Calculated properties

The (10-10) surface plane of Sc3IrO (scandium iridium oxide) (R-3c) (t_film = 3.5 Å) was studied in r2SCAN meta-GGA, where its N(E) within ~0.2 eV of EF equals 0.686 states/eV per atom.